Computed values

1. L12 AgPt3: r2SCAN formation energy from the elements 0.01 eV per atom